First-principles data

formula, space group, system, theory, CBM depth below vacuum [eV]
S2 Sn1 Sr1 (100) surface, P2₁/m, 8.4 Å slab, r²SCAN, 3.02